Simulation summary

Formula	Symmetry	Case	Functional	Bader charge on Ta for defect charge state q = +5 [e]	Bader charge on Ta for defect charge state q = +3 [e]	Bader charge on Ta for defect charge state q = +1 [e]	Bader charge on Ta for defect charge state q = -1 [e]	Bader charge on Ta for defect charge state q = -3 [e]
stibnite Sb2S3	Pnma	interstitial tantalum (Ta_i)	r2SCAN+rVV10	2.09	2.00	1.85	1.68	1.71